First-principles data

We ran r2SCAN+rVV10 on a surface O atom (bonded to 3 Zr, and to Zr of the adsorbate; 0.9 Å below the adsorbate-free surface's top heavy atom) beside the adsorbed product of the step O-Zr(C5H5)(NMe2)2* + O3 → O-Zr(NMe2)2(C5H5O3)* (earlier: ZrCp(NMe2)3 binds at O-H and loses NMe2 as HNMe2) on surface-hydroxylated m-ZrO2(-111) (4.5 OH_br/nm²) (coverage 0.75 per nm²) (remark: the product may have lower forms) and found that its d_min(O–Zr) is 2.21 Å, its largest bonded O–Zr distance is 2.36 Å and its surface–adsorbate O–Zr bond length is 2.17 Å.